First-principles data

Task: estimate the TASK on r2SCAN geometries result for the CTB on (111) in AlAs (space group F$\bar{4}$3m) (rotational twin, ε$_{xx}$ = ε$_{yy}$ = +2% (x, y in the twin plane), one twin every 36 Å) (remark: not checked against measurements; a shift away from the gap comes only from the repetition).
Answer: calculated narrowing of the energy gap E$_{g}$ -0.047 eV, valence band maximum relative to that of the perfect crystal -0.001 eV and conduction band minimum relative to that of the pristine bulk 0.047 eV

Q: What does HSE06 on r2SCAN geometries give for the cubic stacking inclusion, four layers thick, on (0001) in InAs (space group P6$_{3}$mc) (interface pair recurring every 57 Å) (remark: not checked against measurements; a shift away from the gap comes only from the repetition)?
A: The calculated narrowing of the energy gap E$_{g}$ is 0.016 eV, the valence band maximum relative to that of the perfect crystal is -0.007 eV and the conduction band minimum relative to that of the pristine bulk is -0.023 eV.

Q: What does TASK on r2SCAN geometries give for the (111) lamella of four hexagonal-stacked layers in AlN (space group F$\bar{4}$3m) (interface pair recurring every 55 Å) (remark: not checked against measurements)?
A: The calculated narrowing of the energy gap E$_{g}$ is 0.495 eV, the valence band maximum relative to that of the perfect crystal is 0.344 eV and the conduction band minimum relative to that of the pristine bulk is -0.151 eV.

Q: What does HSE06 on r2SCAN geometries give for the coherent twin boundary on (111) in SiC (space group F-43m) (a rotation twin, under 3% compressive strain along the plane's normal, counting the work against that constant stress, repeated every 34 Å) (remark: not checked against measurements; a shift away from the gap comes only from the repetition; not converged with the faults' spacing)?
A: The calculated narrowing of the energy gap E$_{g}$ is -0.063 eV, the valence band maximum relative to that of the perfect crystal is 0.004 eV and the conduction band minimum relative to that of the pristine bulk is 0.066 eV.